Task: estimate the PBEsol result for Va_Ga[0] (3-fold site) in Ga2Al4N3P3 [P3m1, no. 156] (calculated in a cell of 48 atoms) (remark: doubtful: the moment doesn't fit the electron count, so bands are partly filled on this k-mesh).
Answer: net spin moment of the cell 1.75 μB and largest spin moment on one atom 0.424 μB

Task: estimate the r²SCAN result for Va_O[0] (site 3 of 3) in Sr2Zn3O5 [Immm, no. 71] (50-atom supercell, referenced to the pure elements).
Answer: defect formation energy 4.34 eV

Task: estimate the r²SCAN result for NaLuRhSb [Imm2, no. 44].
Answer: shear modulus (Hill average) 46.18 GPa, Young's modulus (Hill average) 119.5 GPa, Poisson's ratio (Hill average) 0.294, longitudinal speed of sound in a polycrystal 4.132 km/s, transverse speed of sound in a polycrystal 2.232 km/s and elastic Debye temperature 278.3 K

Q: What does PET-OMat-S (machine-learned potential) give for HfZr2TiN4 [P4mm, no. 99]?
A: The shear modulus (Hill average) is 136.2 GPa, the Young's modulus (Hill average) is 344.6 GPa, the elastic constant C11 is 425.5 GPa, the elastic constant C12 is 198.8 GPa, the elastic constant C13 is 115.7 GPa and the elastic constant C33 is 485.3 GPa.

Q: What does PBEsol give for the (0001) surface of Ag3Sn [P63/mmc] (9.5 Å film) (remark: doubtful)?
A: The work function is 4.44 eV.

Task: estimate the HSE06 result for Zn_Pd[0] (site 3 of 5) in ScPd14Zn [P4/mmm, no. 123] (calculated in a cell of 32 atoms).
Answer: density of states within about 0.4 eV of the Fermi level 0.653 states/eV per atom

Task: estimate the HSEsol result for Y4BS3 [Cmmm, no. 65].
Answer: theoretical band gap 0.00 eV

Q: What does HSE06 give for Ca3InN3 [Cmcm, no. 63]?
A: The theoretical smallest direct gap is 0.964 eV.